First-principles data

r2SCAN+rVV10 predicts that Sc2TcAl (Fm-3m) has a B0 of 117 GPa.
r2SCAN predicts that BiSnTe (P-3m1) has a B0 of 44 GPa.
r2SCAN gives InS2Tl (P6_3/mmc) a B0 of 54 GPa.
r2SCAN+rVV10 gives O8SmTlW2 (C2/c) a B0 of 112 GPa.